DFT results

amorphous InGaZnO4 of low density (5.53 g/cm³), O atom (bonded to 5 Zn at 2.00 to 2.31 Å), defect-free, quenched sample 4
functional: r²SCAN
remark: such values missed their lab check; a learned potential made the glass
¹⁷O quadrupolar coupling constant C_Q: 2.78 MHz
asymmetry parameter of the nuclear quadrupole interaction: 0.50